Calculated properties

compound  symmetry  case  theory  lowest Γ-point phonon frequency excluding acoustic modes (imaginary reported as negative) [cm⁻¹]
SiGe3  R3m, rhombohedral  +1.5% biaxial strain in the (0001) plane  GFN1-xTB (tight binding)  47.63